First-principles data

[ωB97M-V//ωB97X-D3(BJ)] gas-phase ion-pair formation e⁻ + SiCl3(iPr-amd) → SiCl2(iPr-amd)⁺ + Cl⁻ + e⁻, iPr-amd: N,N'-diisopropylacetamidinato (remark: not checked against measurements): thermochemical threshold energy at 0 K = 5.49 eV
[PBE0-D3(BJ)//ωB97X-D3(BJ)] the gas-phase ion-pair formation e⁻ + Hf(NMe2)3(O2CH) → Hf(NMe2)3⁺ + O2CH⁻ + e⁻ (remark: not checked against measurements): thermochemical threshold energy at 0 K = 7.59 eV